Within r2SCAN meta-GGA, Hf7Ir4Ti (space group Cm) (near pair) is found to have a minimum distance between the two titanium atoms of 2.999 angstrom.
C6Sc8Ti (space group P1) (pair in the far arrangement) was studied in GGA-PBEsol, where its minimum distance between the two titanium atoms equals 6.099 angstrom.
Within r2SCAN meta-GGA, Cu13O26Sc11Ti2 (space group P-1) (near pair) is found to have a minimum distance between the two titanium atoms of 3.151 angstrom.
Co4TiZr7 (space group C2/m) (near pair) was studied in r2SCAN meta-GGA, where its minimum distance between the two titanium atoms equals 2.937 angstrom.